Computed values

HSE06+D3(BJ) gives a Se vacancy with added N near the interface of amorphous Al2O3 on monolayer WSe2 (1.6 Å into the monolayer WSe2 from interface 1) (remark: one site in one model; one charge is only metastable; includes a wider rearrangement of the stack; this method missed its lab check) a transition level above valence band of monolayer WSe2 (+1/0) of -0.19 eV.